Q: What does r²SCAN give for a Zn atom (bonded to 4 O; 3.38 Å from the defect) at an O vacancy holding two H (charge +2; as one H on metal and a hydroxyl; the missing O was bonded to 4 Zn; nearest metals Zn at 1.9 Å, Zn at 1.9 Å, Zn at 2.1 Å, Zn at 3.2 Å and Zn at 3.4 Å) in amorphous indium-zinc oxide (1:3 In:Zn) (remark: not checked against measurements; a learned potential made the glass; without the cell's charged background, about 0.2 eV higher per unit of positive charge; with the core hole its sign may differ)?
A: The initial-state Zn 1s binding-energy shift (relative to its element's mean in the defect-free film) is -0.12 eV and the initial-state Zn 1s binding-energy shift (relative to the same atom without the defect) is -0.18 eV.

Q: What does RPBE//rev-vdW-DF2 give for the decomposition of adsorbed SiH₂I₂ to adsorbed SiHI₂ and adsorbed H on silicon-terminated NiSi₂(111) with 15.6 preadsorbed silicon atoms per square nanometer (slab area 1.15 × 10⁻¹⁴ cm² per cell) (remark: a lower path, on which other bonds change too, may exist; only an estimate, as no saddle converged)?
A: The energy of the transition state relative to the gas-phase reactant is 0.99 eV.

Task: estimate the harmonic transition-state theory on RPBE//rev-vdW-DF2 result for the reaction RhCp(CO)2* → Rh(cyclo[CCHCHCHCH])(CO)2* + H* on Rh(211) precovered with 7.3 CO per nm² (slab area 1.78 × 10⁻¹⁴ cm² per cell) (remark: the barrier may be too high, as the path starts above the reactants' lowest state; may be too fast, as any rise to the separated fragments isn't counted).
Answer: log10 of the forward rate constant in s⁻¹ (200 °C) 3.8, log10 of the forward rate constant in s⁻¹ (300 °C) 5.5, log10 of the forward rate constant in s⁻¹ (400 °C) 6.7 and log10 of the reaction probability per collision from the gas (300 °C, if the layer doesn't block it) -12.6

Task: estimate the PBEsol ΔSCF on r2SCAN+rVV10 geometries result for an N atom (in a molecule with no bond to the surface; bonded to 2 C and Si; accepting an H bond from O) of intact adsorbed SiH3(NiPr2) on am-InGaZnO₄ with a surface OH concentration of 6.9 per nm² (surface coverage 0.86 nm⁻²) (remark: not checked against measurements; one small patch, and a learned potential made the glass; the surface is metastable, as it has a lower form).
Answer: core-level N 1s binding-energy shift (relative to N bonded to 2 C and Si in gaseous SiH3(NiPr2)) -0.36 eV

Task: estimate the RPBE//rev-vdW-DF2 result for the reaction Sc(acac)3(g) + SiH2Cl2(g) → ScSi(s) + 9/4 CH3C(O)CHCCH2(g) + 15/4 CO(g) + 15/4 H2(g) + 2 HCl(g) (acac: acetylacetonate) (remark: this method missed its lab check, putting depositions too far uphill).
Answer: electronic reaction energy 14.42 eV, reaction free energy with each gas at 1 bar (200 °C) 6.14 eV, reaction free energy with each gas at 1 bar (300 °C) 4.68 eV and reaction free energy with each gas at 1 bar (400 °C) 3.23 eV

Q: What does r²SCAN give for B on Si's site at the Si core of the Lomer edge dislocation in SiC (space group F-43m) (Burgers vector 1/2⟨110⟩, line along ⟨110⟩, glide plane (001), core structure: 5/7 ring, one defect per 12.3 Å of line) (remark: not checked against measurements; the crystal between the cell's cores is strongly sheared)?
A: The transition level above the bulk valence band (+1/0, at the core) is 0.81 eV, the transition level above the bulk valence band (0/-1, at the core) is 0.86 eV, the transition level above the bulk valence band (+1/0, in the bulk) is 0.01 eV and the transition level above the bulk valence band (0/-1, in the bulk) is 0.13 eV.

Q: What does HSE06 on r2SCAN geometries give for an In atom (bonded to 5 O at 2.06 to 2.23 Å) in a-In–Ga–Zn–O with cation ratio In:Ga:Zn = 3:2:1 (pristine, quenched model 7) (remark: such values missed their lab check, which had only other elements; a learned potential made the glass)?
A: The quadrupole coupling C_Q of ¹¹⁵In is -121 MHz.

Task: estimate the HSE06-D3(BJ)//r2SCAN+rVV10 result for the etch step *HfF4 + *O + HF(g) + HF(g) → *HfF4-F + *O-H + HF(g) (HF splitting its H-F bond over HfF4 and O, with a second HF as the proton's relay) on fluorinated (-111)-oriented slab of monoclinic HfO₂ with 18.3 × 10¹⁴ fluorine atoms per cm² (1.31 nm² cell, Hf site starting with 1.96, 1.98 and 2.22 Å bonds to O and 2.01, 2.05, 2.14 and 2.34 Å bonds to F) (remark: not checked against measurements; a better way to the gas may need less; the surface is metastable, as it has a lower form).
Answer: overall barrier (largest rise from any state to a later one, desorption included) 1.80 eV

Q: What does rev-vdW-DF2//r2SCAN+rVV10 give for the reaction Si3H8(g) → SiH(SiH3)2* + H* (dissociative adsorption; SiH(SiH3)2 goes to the Si adatom and H to the Si rest atom) at an adatom and the nearest rest atom (bare Si and bare Si) on clean Si(111)-2×2 with adatoms (1.54 nm² cell) (remark: not checked against measurements)?
A: The adsorption energy before reaction (negative if bound) is -0.49 eV and the reaction energy (from the separated reactants to the product) is -2.03 eV.

Task: estimate the transition-state theory on r2SCAN+rVV10 result for an isolated O atom on pristine Pnma-NiSi(010) (b < a, c) (remark: this method missed its lab check on barriers; a lower route may have been missed; probably depends on the cell's size; the thin slab distorts; the surface is metastable, as it has a lower form).
Answer: rate per path of hopping in the easiest direction (25 °C) 2.1e-08 s⁻¹, rate per path of hopping in the easiest direction (100 °C) 0.00030 s⁻¹, rate per path of hopping in the easiest direction (250 °C) 16 s⁻¹ and rate per path of hopping in the easiest direction (400 °C) 6700 s⁻¹

Q: What does PBEsol on r2SCAN+rVV10 geometries give for the Zr/o-HfO₂/Zr stack in short circuit ((001)-oriented Pca2_1 film, (0001)-oriented metal) (thickness 8 cation layers, hcp-Zr strained to the film's in-plane lattice, single domain, abrupt interfaces, cubic fluorite as the polarization reference) (remark: the same calculation in r2SCAN+rVV10 missed its lab check; the electrode is strained by up to 7.1%; an electrode reconstructed; includes any change in the interface's bonding)?
A: The change in the electron barrier on polarization switching (pointing away from the electrode minus toward it) is -0.25 eV.

Task: estimate the HISS result for vacant O site near the boundary between Al₂O₃ and In₀.₅Ga₀.₅As(110) (2.3 Å into the amorphous Al2O3 from interface 1, the upper (110) face of In0.5Ga0.5As against Al2O3, total charge +1, reaction: H in the O vacancy → the vacancy + H on a nearby anion) (remark: one path at one site in one model; not checked against measurements).
Answer: forward barrier 2.32 eV, reverse barrier 1.18 eV and reaction energy (final less initial state) 1.14 eV

Task: estimate the rev-vdW-DF2//r2SCAN+rVV10 result for SF₆ on free-standing single-layer h-BN (adsorbed as the whole molecule, 0.74 per square nanometre) (remark: not checked against measurements).
Answer: adsorption energy (negative if bound) -0.19 eV

Task: estimate the r²SCAN result for Sn substituting for W at the (211) twin boundary in C11b WSi₂ (1 solute atom per 0.85 nm²) (remark: not checked against measurements).
Answer: Rice-Wang change in the work of separation per solute atom (negative if embrittling) (solute at its most stable site on either fracture surface) -3.66 eV, change in the work of separation per area (solute at its most stable site on either fracture surface) -0.69 J/m² and free-surface segregation energy from a substitutional site in bulk WSi2 (negative if bound) (solute at its most stable site on either fracture surface) -6.10 eV

Q: What does rev-vdW-DF2 with spin-orbit coupling give for a pair of parallel-oriented WSi₂N₄ septuple layers stacked AbBcBbA BcCaCcB from bottom to top (biaxial strain of -4%, stacking sequence read from the bottom up, capital letters denote anions) (remark: not checked against measurements)?
A: The mean electrostatic potential at the upper layer's atoms minus the lower's is 84.9 mV.

Task: estimate the HISS result for interstitial O in amorphous In-Ga-Zn oxide (In:Ga:Zn = 2:3:1) (at a site where it rests at charge 0 as a peroxide ion, with O bonded to Ga at 1.90 Å, In at 2.16 Å, and O bonded to Ga at 1.94 Å, Zn at 2.18 Å, Fermi level at the conduction band minimum, against ½O2) (remark: a learned potential made the glass; not checked against measurements, and a related check on crystals missed; one site in one model; includes a lasting rearrangement of the glass).
Answer: formation energy (charge -2) -2.68 eV

Q: What does rev-vdW-DF2 give for the band of the bend of OH bonded to Si (the highest in wavenumber of 3 such; one mode per cell) at the reacting site before the step O-H* + SiMe3(NMe2) → O-SiMe2(NMe2)* + CH4 on amorphous SiO₂ surface model (OH coverage = 4.1 nm⁻²) (computational cell 1.5 nm² in area) (remark: not checked against measurements; one small patch, and a learned potential made the glass)?
A: The infrared intensity (per cell, field normal to the surface) is 22 km/mol.

Task: estimate the LAK on r2SCAN geometries result for a Ga atom (bonded to 4 O; 3.82 Å from the defect) at an O vacancy (charge 0; the missing O was bonded to 2 Ga and 1 Zn; nearest metals Ga at 1.2 Å, Ga at 1.6 Å, Zn at 2.1 Å, Zn at 2.8 Å and Ga at 3.2 Å) in amorphous Ga-Zn oxide (Ga:Zn = 1:1) (remark: such values missed their lab check; a learned potential made the glass; the sign means little, as η is near 1).
Answer: quadrupole coupling C_Q of ⁷¹Ga 20.0 MHz

Q: What does r2SCAN on HSE06 geometries give for N at the O position paired with Sc at the Zr position (N_{O}–Sc_{Zr}) in monoclinic zirconia (space group P2₁/c) (charge -1, spin 1/2, on the O site with 4 Zr at a mean 2.21 Å, about C1 symmetry, nucleus: O with 2 Zr at 2.05 to 2.13 Å and 1 Sc at 2.07 Å, 2.64 Å from the atom with the most spin) (remark: this charge is never the stable one)?
A: The quadrupole coupling eQVzz/h of ¹⁷O is 0.77 MHz and the net spin on the atom (in its Voronoi cell) is 0.045 electrons.

Task: estimate the LDA on PBEsol geometries result for randomly distributed Pt vacancies in platinum dialuminide (PtAl₂) (space group Fm-3m) (c = 5.8/100 per lattice site, or 17% relative to Pt sites only).
Answer: density of states at the Fermi level 0.40 states/(eV atom)

Task: estimate the ωB97M-V/SMD//B3LYP-D4 result for the aqueous reaction HF + Hf(OH)3(OHfF2(OH)) → HfF3(OH) + Hf(OH)4 (undissociated molecules at 1 mol/L in pure water, no explicit solvent) (remark: checked against only a few measurements; the continuum hydrates HF too weakly).
Answer: Gibbs energy of reaction at 25 °C -42.6 kJ/mol and electronic energy of reaction -19.2 kJ/mol

Q: What does r²SCAN give for cleavage fracture on (110) planes in strontium titanate (SrTiO₃) (space group Pm-3m) (cubic perovskite, a cut that splits one atomic plane's atoms between the two sides, O outermost on both sides) (remark: in r2SCAN the structure is unstable, or nearly so, even before it's strained; this cut was chosen for its relaxed work, and a flat one may break fewer bonds; on a k-mesh that may miss the band edges)?
A: The calculated band gap (at a rigid opening of 1.05 Å) is 1.59 eV, the calculated band gap (at a rigid opening of 1.4 Å) is 1.47 eV, the calculated band gap (at a rigid opening of 1.9 Å) is 1.34 eV, the calculated band gap (at a rigid opening of 2.6 Å) is 1.27 eV and the calculated band gap (at a rigid opening of 3.6 Å) is 1.25 eV.

Task: estimate the HSE result for Nb at the Sc position (Nb_{Sc}) in bixbyite scandium oxide (Wyckoff 8a site with 6 O neighbours, mean distance 2.12 Å, chemical potentials set to the elemental phases) (remark: a hybrid suits this metal reservoir poorly; not checked against measurements).
Answer: formation energy with Fermi level at valence band top (charge -2) 14.83 eV

Q: What does harmonic transition-state theory on RPBE//rev-vdW-DF2 give for ZrF₂* + H* → ZrF* + HF* at the Si-terminated (021) facet of ZrSi₂, Miller indices referred to axes c < a < b (remark: the saddle is only one stage's, and another may be higher; DFT didn't follow the whole path)?
A: The log10 of the forward rate constant in s⁻¹ (200 °C, per site at unit coverages) is -5.7, the log10 of the forward rate constant in s⁻¹ (300 °C, per site at unit coverages) is -2.2, the log10 of the forward rate constant in s⁻¹ (400 °C, per site at unit coverages) is 0.3 and the log10 of the backward rate constant in s⁻¹ (300 °C, per site at unit coverages) is 12.3.

Q: What does r2SCAN+rVV10//rev-vdW-DF2 give for the reaction Sc(Me-amd)Cp2(g) + Al(N(CH3)2)3(g) → ScAl(s) + 15/2 C2H2(g) + 5 HCN(g) + 17/2 H2(g) (Me-amd: N,N'-dimethylacetamidinate) (remark: this method missed its lab check, putting depositions too far uphill)?
A: The electronic reaction energy is 33.77 eV, the reaction free energy with each gas at 1 bar (200 °C) is 17.60 eV, the reaction free energy with each gas at 1 bar (300 °C) is 14.82 eV and the reaction free energy with each gas at 1 bar (400 °C) is 12.01 eV.

Q: What does RPBE on rescaled r2SCAN geometries give for Cl bound to the Al vacancy in Al₃Ni₂ (space group P-3m1) (lowest in energy of the symmetry-distinct Al sites) (remark: not checked against measurements; the lowest interstitial has a host atom off its site, which may take a high barrier to reach; in the undisturbed crystal it would dissolve less, bind to vacancies much more strongly and perhaps move faster; includes the vacancy's move to another kind of site)?
A: The log10 of the vacancies per host atom needed to trap half of the Cl (100 °C) is -29.9, the log10 of the vacancies per host atom needed to trap half of the Cl (400 °C) is -16.8 and the log10 of the vacancies per host atom needed to trap half of the Cl (800 °C) is -10.7.

Q: What does RPBE give for interfacial diffusion of Ru at the Cu(111)/β-Si₃N₄(0001) coincidence interface (9:1 coincidence cell, rotation angle 0°, Si₃N₄ strained by -0.3% and -0.3%) (remark: the same calculation in r2SCAN missed its lab check; an idealized interface)?
A: The segregation energy from its most stable site in bulk Cu (negative if bound) is -0.38 eV.

Task: estimate the HSE06 on r2SCAN geometries result for an O atom (bonded to 2 Ga and 1 Zn at 1.86 to 1.93 Å) in a-In–Ga–Zn–O with cation ratio In:Ga:Zn = 2:1:3 (pristine, quenched model 4) (remark: such values missed their lab check; a learned potential made the glass).
Answer: quadrupole coupling C_Q of ¹⁷O 5.88 MHz

Q: What does CCSD(T)//ωB97X-D3(BJ) give for the gas-phase dissociative electron attachment e⁻ + InMe2(SiMe3) → InMe2 + SiMe3⁻ (remark: not checked against measurements)?
A: The thermochemical threshold energy at 0 K is 1.77 eV.

Task: estimate the HSE result for interstitial H in amorphous In-Si oxide (In:Si = 14:1) (152-atom sample no. 1, Fermi level at the conduction band minimum, against ½H2) (remark: a learned potential made the glass; the activation energy is too high, to judge by measurements on In-Ga-Zn oxides).
Answer: lowest formation energy plus long-range migration barrier (charge +1) -0.16 eV

Task: estimate the PBEsol ΔSCF on HSE06 geometries result for an O atom (bonded to 2 Si at 1.59 to 1.64 Å with an angle of 168°; 2.8 Å from the defect's centre; 2.6 Å into the amorphous SiO2 from the interface at the Si face (0001) of 4H-SiC) at a Si dangling bond (backed by three C) with added SH (charge 0; 0.8 Å into the amorphous SiO2 from the interface at the Si face (0001) of 4H-SiC) in a stack of SiO₂ on 4H-SiC(0001) and (000-1) (remark: atoms' shifts narrowly missed their lab check; one small model of the interface).
Answer: core-level O 1s binding-energy shift (relative to the mean line inside the amorphous SiO2 without the defect) -0.91 eV, initial-state part of the O 1s shift (relative to the mean line inside the amorphous SiO2 without the defect) -0.49 eV and final-state (screening) part of the O 1s shift (relative to the mean line inside the amorphous SiO2 without the defect) -0.42 eV

Task: estimate the rev-vdW-DF2//r2SCAN+rVV10 result for the reaction O-H* + Sn(iPr)(NMe2)3 → O-Sn(iPr)(NMe2)2* + HNMe2 (first ligand exchange) on hydroxylated rutile SnO₂(110) with 4.7 terminal OH and 4.7 bridging OH per nm² (slab model with a 1.29 nm² lateral cell) (remark: not checked against measurements; other bonds change too; sensitive to the slab's thickness).
Answer: reaction energy (from the separated reactants to the separated products) -1.00 eV, reaction energy (from the separated reactants to the adsorbed products, before desorption) -1.49 eV and desorption energy of the gaseous product 0.49 eV